Calculated properties

Formula; Symmetry; Theory; Result
C6H8N4; Pna21, No. 33; DFT (r2SCAN); "elongation of the equilibrium shape 1.837; share of the equilibrium shape on its main form of face 32 %"
strontium copper oxide (Sr4Cu2O7); P21/c, No. 14; r2SCAN+U; "elongation of the equilibrium shape 1.21; flatness of the equilibrium shape 1.259; share of the equilibrium shape on its main form of face 38 %; mean surface energy of the equilibrium shape 0.87 J/m²; formation energy of a 5 nm particle -2.114 eV per atom"
Cd2TeSe; P-4m2; r2SCAN+rVV10; "elongation of the equilibrium shape 1; flatness of the equilibrium shape 1.01; share of the equilibrium shape on its main form of face 64 %; mean surface energy of the equilibrium shape 0.407 J/m²; formation energy of a 5 nm particle -0.503 eV per atom; sphericity of the equilibrium shape 0.92"
gallium titanium oxide (Ga4TiO8); C2/m, No. 12; DFT (r2SCAN); "elongation of the equilibrium shape 1.04; flatness of the equilibrium shape 1.4; share of the equilibrium shape on its main form of face 35 %; mean surface energy of the equilibrium shape 1.17 J/m²; formation energy of a 5 nm particle -2.257 eV per atom; sphericity of the equilibrium shape 0.888"
CaCu5-type LaNi5; P6/mmm, No. 191; DFT (r2SCAN); "elongation of the equilibrium shape 1.09; flatness of the equilibrium shape 1; share of the equilibrium shape on its main form of face 33 %; mean surface energy of the equilibrium shape 1.865 J/m²; formation energy of a 5 nm particle -0.034 eV per atom; sphericity of the equilibrium shape 0.97"
europium gallium silicide (EuGaSi); P-6m2, No. 187; DFT (r2SCAN); "elongation of the equilibrium shape 1; flatness of the equilibrium shape 1.03; share of the equilibrium shape on its main form of face 94 %; mean surface energy of the equilibrium shape 0.867 J/m²; formation energy of a 5 nm particle -0.485 eV per atom; sphericity of the equilibrium shape 0.90"
barium strontium oxide (Ba5SrO6); C2/m, No. 12; DFT (r2SCAN); "elongation of the equilibrium shape 1.004; flatness of the equilibrium shape 1; share of the equilibrium shape on its main form of face 67 %; mean surface energy of the equilibrium shape 0.41 J/m²; formation energy of a 5 nm particle -2.712 eV per atom; sphericity of the equilibrium shape 0.81"
titanium vanadium nitride (TiVN2); P4/mmm, No. 123; DFT (r2SCAN); "elongation of the equilibrium shape 1; flatness of the equilibrium shape 1.03; share of the equilibrium shape on its main form of face 66 %; mean surface energy of the equilibrium shape 1.51 J/m²; formation energy of a 5 nm particle -1.494 eV per atom; sphericity of the equilibrium shape 0.81"
bismuth plutonium oxide (Bi6PuO12); R-3, No. 148; DFT (r2SCAN); "elongation of the equilibrium shape 2.09; flatness of the equilibrium shape 1; share of the equilibrium shape on its main form of face 74 %; mean surface energy of the equilibrium shape 0.346 J/m²; formation energy of a 5 nm particle -1.521 eV per atom; sphericity of the equilibrium shape 0.85"
thallium erbium telluride (TlErTe2); R-3m, No. 166; r2SCAN+rVV10; "elongation of the equilibrium shape 1; flatness of the equilibrium shape 1.49; mean surface energy of the equilibrium shape 0.42 J/m²; formation energy of a 5 nm particle -1.096 eV per atom; sphericity of the equilibrium shape 0.865"
Sc3CuGa2; P-3m1; r2SCAN+rVV10; "elongation of the equilibrium shape 1.02; flatness of the equilibrium shape 1; mean surface energy of the equilibrium shape 1.582 J/m²; formation energy of a 5 nm particle -0.327 eV per atom; sphericity of the equilibrium shape 0.96"
MgNi3; Pm-3m; r2SCAN+rVV10; "elongation of the equilibrium shape 1; flatness of the equilibrium shape 1; share of the equilibrium shape on its main form of face 38 %; mean surface energy of the equilibrium shape 2.048 J/m²; formation energy of a 5 nm particle 0.173 eV per atom; sphericity of the equilibrium shape 0.97"